Simulation summary

Task: estimate the r2SCAN result for Cd$_{2}$Mg$_{3}$ZnS$_{6}$ (Pm) (remark: doubtful: it includes the strain energy of another functional's geometry).
Answer: E$_{f}$ -1.3 eV atom⁻¹

Task: estimate the MACE-MPA-0 (machine-learned potential) result for Ni$_{8}$ZnSi$_{2}$ (Immm).
Answer: E$_{f}$ -0.3 eV atom⁻¹

Q: What does PET-OMat-S (machine-learned potential) give for WCo$_{3}$Al$_{2}$ (P4/mmm)?
A: The E$_{f}$ is -0.4 eV atom⁻¹.

Task: estimate the N12 result for Hf$_{5}$C$_{4}$N (I4/m) (remark: doubtful: it includes the strain energy of another functional's geometry).
Answer: E$_{f}$ -1.1 eV atom⁻¹